When β-Ge3N4 (P63/m) is calculated with r2SCAN meta-GGA, the Frohlich parameter (hole) is 2.9 and the dimensionless Fröhlich coupling strength for conduction electrons is 0.70.

When Ca3MoO6 (R-3) is calculated with r2SCAN meta-GGA, the Frohlich parameter (hole) is 6.6 and the dimensionless Fröhlich coupling strength for conduction electrons is 3.7.

We ran r2SCAN meta-GGA on Ga2S2Te (I4_1md) and found that its Frohlich parameter (hole) is 1.6 and its dimensionless Fröhlich coupling strength for conduction electrons is 0.67.

When calcite-type BGaO3 (R-3c) is calculated with r2SCAN meta-GGA, the Frohlich parameter (hole) is 3.8 and the dimensionless Fröhlich coupling strength for conduction electrons is 2.0.

When orthorhombic N2SiZn (Pna2_1) is calculated with r2SCAN meta-GGA, the Frohlich parameter (hole) is 1.7 and the dimensionless Fröhlich coupling strength for conduction electrons is 0.73.

When BiRuS (P2_1/c) is calculated with r2SCAN meta-GGA, the Frohlich parameter (hole) is 0.23 and the dimensionless Fröhlich coupling strength for conduction electrons is 0.22.

We ran r2SCAN meta-GGA on Ag2CdGeS4 (Pmn21) and found that its Frohlich parameter (hole) is 1.0 and its dimensionless Fröhlich coupling strength for conduction electrons is 0.47.

When Cs3F7Ni (P4/mbm) is calculated with r2SCAN meta-GGA (remark: The zero-point shift is larger than 1.5 eV, far beyond any that we have tested, so it's doubtful; By 300 K the gap moves by over half of itself, which is too much for a theory of second order), the Frohlich parameter (hole) is 16.

When BaSr2O3 (P-3m1) is calculated with r2SCAN meta-GGA, the Frohlich parameter (hole) is 5.0 and the dimensionless Fröhlich coupling strength for conduction electrons is 2.8.

When AsS2Sb2 (C2/m) is calculated with r2SCAN meta-GGA, the Frohlich parameter (hole) is 0.95 and the dimensionless Fröhlich coupling strength for conduction electrons is 0.84.

We ran r2SCAN meta-GGA on cristobalite-like GeSe2 (I-42d) and found that its Frohlich parameter (hole) is 0.80 and its dimensionless Fröhlich coupling strength for conduction electrons is 0.94.

When hexagonal MoTe2 is calculated with r2SCAN meta-GGA, the Frohlich parameter (hole) is 0.10 and the dimensionless Fröhlich coupling strength for conduction electrons is 0.064.